Calculated properties

Crystal, Symmetry, Case, Method, Remark, Result
"Pca2₁ ZrO₂ with 6.25% Gd on cation sites, compensated by vacancies on 1.56% of O sites", -, "(111) film, equibiaxial strain 0%, one SQS realization, cell contents Zr₃₀Gd₂O₆₃", LDA, not checked against measurements, a-axis length 5.211 Å; b-axis lattice parameter 5.042 Å; cell length c 5.085 Å
InLa₂Ge₂, P4/mbm, -, r²SCAN, -, unit cell dimension a 7.718 Å; cell length c 4.453 Å
wurtzite GaN containing 8.33 at.% antimony relative to total cations, -, "unstressed, disorder represented by a single Ga₄₄Sb₄N₄₈ quasirandom cell", r2SCAN+rVV10, not checked against measurements, a-axis length 3.217 Å; cell length c 5.241 Å
"HfO₂, polar orthorhombic Pca21 structure, O sublattice 3.12% vacant with no charge compensation", -, "(111)-oriented film, -2% biaxial strain, Hf₃₂O₆₂ supercell", r²SCAN, not checked against measurements, a-axis length 5.194 Å; b-axis lattice parameter 4.989 Å; cell length c 5.008 Å
"Zn+Hf co-substituted rocksalt AlN (cation-site fractions: 12.5% Zn, 12.5% Hf)", -, "unstressed, disorder represented by a single Al₃₆Zn₆Hf₆N₄₈ quasirandom cell", GGA-PBEsol, not checked against measurements, a-axis length 4.166 Å
"lutetium-doped AlN, hexagonal BN-like polymorph with planarity enforced, 33.3% cation-site doping", -, "wz (0001) in-plane lattice, ε_∥ = 0%, 1 SQS, Al₃₂Lu₁₆N₄₈", GGA-PBEsol, not checked against measurements, a-axis length 3.317 Å; cell length c 4.660 Å
wurtzite GaN with 4.17% Mg and 4.17% Hf on the cation sublattice, -, "unstressed, disorder represented by a single Ga₄₄Mg₂Hf₂N₄₈ quasirandom cell", r2SCAN+rVV10, not checked against measurements, a-axis length 3.200 Å; cell length c 5.188 Å
"gadolinium-doped Al₀.₆₇Sc₀.₃₃N, hexagonal BN-like polymorph with planarity enforced, 2.08% cation-site doping", -, "unstressed, disorder represented by a single Al₃₁Sc₁₆GdN₄₈ quasirandom cell", GGA-PBEsol, not checked against measurements, a-axis length 3.452 Å; cell length c 4.287 Å